DFT results

Calculations on gaseous Te(NCO)2⁺ (doublet, cation of: bis(isocyanato)tellurium) with ωB97X-D3(BJ) yield a zero-point energy of 0.732 eV, a lowest harmonic wavenumber of 58 cm-1 and a highest harmonic wavenumber of 2377 cm-1.
Calculations on AlN, layered hexagonal, buckling suppressed by constraint, Zr dopant on 6.25% and compensating V_cation on 2.08% of cation sites (stress-free, Al44Zr3N48 SQS supercell, one configuration) with HSE06 on r²SCAN+rVV10 geometries (remark: not checked against measurements) yield an energy relative to the wurtzite phase of 152.7 meV per formula unit.
With r²SCAN+rVV10, we obtain for the etch step (*Si)Si(OH)3 + H2O(g) → *SiH + Si(OH)4(g) (H2O breaking the last Si-Si back bond) on Si(111) with one H on each top Si atom (1.15 nm² supercell) (remark: the reference surface relaxed to a lower form) a zero-point correction to the activation barrier (from the adsorbed state) of -0.02 eV, a zero-point correction to the transition-state energy (relative to the separated reactants) of 0.09 eV, a zero-point correction to the adsorption energy before reaction of 0.11 eV and a zero-point correction to the reaction energy (from the separated reactants to the separated products) of 0.00 eV.
Calculations on an isolated neutral N–I atom pair (lowest potential curve found, separated-atom asymptote set to zero) with scalar-relativistic MP2 (remark: not checked against measurements) yield an interaction energy (0.2 Å apart) of 6939.5 eV, an interaction energy (0.25 Å apart) of 4289.3 eV, an interaction energy (0.3 Å apart) of 2824.2 eV, an interaction energy (0.45 Å apart) of 1052.0 eV, an interaction energy (0.5 Å apart) of 781.4 eV and an interaction energy (0.6 Å apart) of 445.2 eV.
Calculations on a substitutional Ni impurity at the Y site (Ni_Y) in C-type yttrium(III) oxide (8a site, CN = 6 (O), d_avg = 2.28 Å) with r2SCAN meta-GGA (remark: this charge state isn't settled) yield a distance from the Ni atom to its nearest neighbour, O (charge +3) of 1.87 Å, a displacement of the Ni atom from the lattice site (charge +3) of 0.29 Å, a distance from the Ni atom to its nearest neighbour, O (charge -1) of 2.20 Å, a displacement of the Ni atom from the lattice site (charge -1) of 0.03 Å, a distance from the Ni atom to its nearest neighbour, O (charge -2) of 1.87 Å and a displacement of the Ni atom from the lattice site (charge -2) of 1.08 Å.
Calculations on an m-ZrO2 (011) slab in vacuum (P21/c, 8 cation layers) (+1.5% in-plane biaxial strain, unpassivated) with one-shot HSE06 on r²SCAN+rVV10 orbitals and geometries (remark: this method missed its lab check; the k-mesh can miss a band edge) yield an ionisation energy (from the bulk band edge, mean of both faces) of 6.89 eV.
With r²SCAN-D4//ωB97X-D3(BJ), we obtain for gaseous Te(OMe) (name: methoxotellurium) (remark: not checked against measurements) a vertical ionization energy of 8.33 eV, an adiabatic ionization energy of 8.24 eV, a vertical electron affinity of 1.63 eV, an adiabatic electron affinity of 1.81 eV and an anion vertical detachment energy of 1.84 eV.
Calculations on the aqueous cleavage of the Si-Ge bond of Si(GeH3)(OH)2-GeH3 (a cluster model of SiGe) by HCl (3 further explicit waters, etchant at 1 mol/L, its parts already together, direct path with no adduct) with ωB97M-V/SMD//B3LYP-D4 (remark: this method missed its lab check; the change with temperature is unreliable; ωB97M-V's barriers for Ge and SiGe are far above those from measured etch rates) yield a Gibbs energy barrier at 80 °C (largest rise from the reactants or any minimum reached first) of 104.8 kJ/mol and a log10 of the Eyring rate per bond in s⁻¹ (80 °C, 1 mol/L of preassociated etchant) of -2.6.